{"compound": "Pd3Ag2Sn", "space_group": "#65", "method": "HSE06", "remark": "doubtful: it includes the strain energy of another functional's geometry", "E_f [eV atom⁻¹]": -0.42}